When the gas-phase dissociative ionization e⁻ + Zr(iPr)Cl3 → Zr(iPr)Cl2 + Cl⁺ + 2 e⁻ is calculated with ωB97M-V//ωB97X-D3(BJ) (remark: not checked against measurements), the Eth (thermochemical, 0 K) is 18.02 eV.
When CH₃O(ads) → HCHO(ads) + H(ads) on the Rh(211) surface is calculated with RPBE//rev-vdW-DF2, the energy barrier for the surface reaction from the adsorbed initial state is 0.74 eV.
When SiH2(NHtBu)2 adsorbed on Si(100)-(2×1), with one H on each dimer atom (molecular adsorbate, areal density 0.42 nm⁻²) is calculated with r2SCAN+rVV10, the surface deformation energy is 0.01 eV, the adsorbate deformation energy is 0.01 eV, the interaction energy of the deformed adsorbate and surface is -0.52 eV and the nonlocal dispersion contribution to the adsorption energy is -0.42 eV.
When Si on Hf's site in HfO2 (space group Pca21) (charge -1, spin 1/2, about C1 symmetry, nucleus: O with 1 Si at 1.70 Å and 2 Hf at 2.09 to 2.24 Å, 1.7 Å from the atom with the most spin) is calculated with r2SCAN on HSE06 geometries (remark: the electron may be partly the host's own), the atomic spin population (Voronoi partitioning) is 0.036 electrons.
We ran HSE06 on r2SCAN geometries on an O atom (bonded to 3 In and 1 Zn; 3.40 Å from the defect) at an O vacancy (charge +2; the missing O was bonded to 2 In and 1 Zn; nearest metals Zn at 2.0 Å, In at 2.3 Å, In at 2.6 Å, Ga at 3.2 Å and Zn at 3.3 Å) in amorphous 3:1:2 indium-gallium-zinc oxide (remark: such values missed their lab check; a learned potential made the glass) and found that its ¹⁷O quadrupole coupling constant (C_Q) is -1.33 MHz.
When the etch step (*Ge)(*GeH)2GeH + HBr(g) → (*Ge)(*GeH)2GeBr + H2(g) (HBr replacing H) on Ge(110), with one H on each top Ge atom (1.36 nm² cell) is calculated with transition-state theory on rev-vdW-DF2//r2SCAN+rVV10 (remark: r2SCAN+rVV10 missed its lab check on barriers), the log10 of the reaction rate per free site in s⁻¹ from the gas phase at 1 Torr and 25 °C is -10.7, the log10 of the reaction rate per free site in s⁻¹ from the gas phase at 1 Torr and 250 °C is -4.6, the log10 of the reaction rate per free site in s⁻¹ from the gas phase at 1 Torr and 600 °C is -1.3, the log base 10 of the per-second reaction rate constant of the adsorbed species at 25 °C is -3.7 and the log base 10 of the per-second reaction rate constant of the adsorbed species at 250 °C is 3.3.
When gaseous InCl(OtBu) (name: (tert-butoxo)chloroindium) is calculated with ωB97M-V//ωB97X-D3(BJ) (remark: not checked against measurements), the vertical IP is 8.38 eV, the vertical EA is 2.31 eV, the EA_adiab is 2.99 eV and the anion vertical electron detachment energy (VEDE) is 3.53 eV.
We ran LAK on r2SCAN geometries on a Zn atom (bonded to 6 O; 3.46 Å from the defect) at an O vacancy (charge +2; the missing O was bonded to 2 In and 2 Ga; nearest metals Ga at 2.0 Å, Ga at 2.3 Å, In at 2.5 Å, In at 2.5 Å and Ga at 3.0 Å) in a-InGaZnO₄ model prepared by cooling at 3 K/ps (remark: such values missed their lab check; a learned potential made the glass) and found that its ⁶⁷Zn quadrupolar coupling constant C_Q is 10.4 MHz.
We ran r2SCAN meta-GGA on an O atom (bonded to 3 In and 1 Ga; 3.16 Å from the defect) at an O vacancy holding one H (charge -1; as H on metal; the missing O was bonded to 3 In and 1 Ga; nearest metals Ga at 1.6 Å, In at 2.2 Å, In at 2.4 Å, In at 2.5 Å and Ga at 3.4 Å) in amorphous 2:1:2 indium-gallium-zinc oxide (remark: not checked against measurements; a learned potential made the glass; it may ionize in a larger cell; metals trap two of the electrons, and in HSE06 such forms are almost never as stable as charge +1; includes a lasting rearrangement of the glass; without the cell's charged background, about 0.2 eV higher per unit of positive charge; with the core hole its sign may differ) and found that its initial-state contribution to the O 1s binding energy shift from the average over O atoms in the defect-free film is 0.23 eV and its initial-state contribution to the O 1s binding energy shift, referenced to the same atom with no defect present is -0.04 eV.
We ran r2SCAN ΔSCF on HSE06 geometries on a Hf atom (bonded to 7 O at 2.04 to 2.28 Å; 2.5 Å from the defect's centre; 1.4 Å into the orthorhombic Hf0.5Zr0.5O2 from the interface) at an O vacancy (charge 0; 0.7 Å into the amorphous SiO2 from the interface) in a stack of orthorhombic Hf0.5Zr0.5O2(100) on amorphous SiO2 (remark: atoms' shifts narrowly missed their lab check; one small model of the interface; the alloy is an ordered stand-in; atoms move off their sites; the frozen core made Hf's shifts 21% too large in test molecules) and found that its core-level Hf 4f binding-energy shift (relative to the mean line inside the orthorhombic Hf0.5Zr0.5O2 without the defect) is 0.20 eV.
We ran r2SCAN molecular dynamics on a recoiling Si atom in SiC (space group P63mc) (4H polytype, on one of the polytype's inequivalent sites, bonded to 4 C, 192-atom cell at 0 K, kicked about 3° off the line of one of its bonds, towards that neighbour, 3° from pointing at a bonded neighbour, 109° from the c axis, on a line that passes 0.1 Å from the C atom 1.9 Å ahead) (remark: not checked against measurements) and found that its stored energy E_stored of the relaxed displacement damage from a primary knock-on atom of 22.6 eV is 6.51 eV and its stored energy E_stored of the relaxed displacement damage from a primary knock-on atom of 24.8 eV is 12.07 eV.
We ran r2SCAN + spin-orbit coupling + Boltzmann transport with a constant relaxation time on Ni3AuSi6 (space group R-3m) (r2SCAN structure) (remark: the same calculation in r2SCAN missed its lab check on Hall coefficients for a constant mean free path; so anisotropic that a polycrystal's value can lie far from the mean) and found that its initial slope dρ_H/dB of the ordinary Hall resistivity for B ∥ a at 295 K (negative if electron-like) is 4.28 ×10⁻¹⁰ m³/C, its ordinary Hall resistivity per unit field ρH/B at 295 K for weak B along c (negative for electron-like conduction) is 2.66 ×10⁻¹⁰ m³/C and its directional mean of the ordinary Hall coefficient for ωcτ ≪ 1 at 295 K (RH < 0 for electrons) is 3.74 ×10⁻¹⁰ m³/C.
When an O atom (bonded to 1 In, 1 Ga and 1 Zn; 1.64 Å from the defect) at interstitial H (charge +1; as a hydroxyl; nearest metals Ga at 2.4 Å, In at 2.5 Å, Zn at 2.6 Å, In at 2.6 Å and Zn at 3.0 Å) in amorphous 2:1:1 indium-gallium-zinc oxide is calculated with HSE06 on r2SCAN geometries (remark: such values missed their lab check; a learned potential made the glass), the ¹⁷O quadrupole coupling constant (C_Q) is -3.62 MHz.
When vacancy-mediated Sc diffusion on the Ga sublattice in beta-Ga₂O₃ (path: the lowest for long-range travel along one line, charge -3) is calculated with GGA-PBEsol (remark: depends on the cell's size; a rival form or path lies close; not checked against measurements), the lowest principal value of the migration dipole tensor, P_saddle − ⟨P_ground⟩ with the ground state averaged over its orientations (positive when it dilates the lattice) is -3.5 eV, the middle eigenvalue of ΔP = P_saddle − ⟨P_ground state⟩, with ⟨ ⟩ the average over orientations (positive for lattice expansion) is 3.2 eV and the ΔP_max, largest principal elastic dipole of the transition state after subtracting the orientation-averaged ground-state dipole (positive for dilatation of the crystal) is 16.6 eV.
We ran scalar-relativistic CCSD(T) on a pair of neutral B and Cu atoms in vacuum (lowest-energy electronic solution found, vs. two non-interacting atoms) (remark: not checked against measurements) and found that its interaction potential at an internuclear distance of 0.35 Å is 816.6 eV, its interaction potential at an internuclear distance of 0.4 Å is 587.2 eV, its interaction potential at an internuclear distance of 0.45 Å is 430.1 eV, its interaction potential at an internuclear distance of 0.5 Å is 316.1 eV, its interaction potential at an internuclear distance of 0.6 Å is 170.3 eV and its interaction potential at an internuclear distance of 0.7 Å is 93.19 eV.
We ran HSE06 on r2SCAN geometries on an extra Pb atom in porous organosilicate glass (SiCOH) with two methyl groups to three Si (charge 0, mean over cells' lowest sites) (remark: not checked against measurements; the glass is a bond-switching model) and found that its dissolution energy with respect to a free Pb atom is -0.29 eV.